First-principles data

Within PBE+D3(BJ), HfPtSe4 in P2/m (remark: doubtful: the gap is so narrow that the bands may be crossed or inverted) is found to have a calculated band-gap energy of 0.04 eV.
Within r2SCAN, monoclinic Nb2 Ni2 O8 Zn1 in C2/c is found to have a magnetic moment per atom of 0.00 μ_B/atom.
Rb2KVF6 in Fm-3m (-3.6% uniaxial strain along [111]) was studied in LAK, where its electronic DOS in a window of about ±0.2 eV centered on the Fermi energy equals 0.558 states/eV per atom, its spin polarization ratio near the Fermi energy equals 100 % and its maximum local spin moment equals 1.864 μB.
Within PBE, hexagonal Ca1 Pt10 Sr1 in P6/mmm is found to have a volume per atom of 18.8 Å^3/atom.
orthorhombic Co2 F5 Rb1 in Imma was studied in PBE+U, where its a-axis lattice constant equals 6.318 Å, its b equals 7.525 Å and its lattice parameter c equals 10.69 Å.
Within PET-MAD-S 1.6 (machine-learned potential), ZrTi3Si4 in Cc is found to have a Hill-averaged shear modulus GH of 92.34 GPa, a Young's modulus E in the Hill approximation of 225.8 GPa, a Poisson's ratio from the Hill-averaged bulk and shear moduli of 0.223, a longitudinal acoustic velocity (polycrystalline average) of 7.481 km s⁻¹, a S-wave velocity of the polycrystalline material of 4.469 km s⁻¹ and an elastic Debye temperature θD of 589.5 K.
Within PBEsol, Sc2GaAlS6 in R3 is found to have a volume per atom of 19.2 Å^3/atom.
Heusler LuCu2In was studied in PBE, where its electronic DOS in a window of about ±0.2 eV centered on the Fermi energy equals 0.352 states/eV per atom and its avg. Fermi velocity vF equals 7.006 10⁵ m/s.